Calculated properties

CsAuTe (Pmma), substitutional antimony on the tellurium site, biaxial ε$_∥$ = -2.4% on (001), doping level 1/8
functional: DFT (PBEsol)
calculated maximum gap around the Fermi energy: 0.688 eV
calculated energy of the lowest unoccupied state relative to the highest occupied state: 0.000 eV